O1-NiO2, +1% (0001) biaxial strain / PET-MAD-S 1.6+D3(BJ) (machine-learned potential) / strain energy: 2.739 meV atom⁻¹ / average in-plane normal stress (+ tensile, − compressive): 4.245 GPa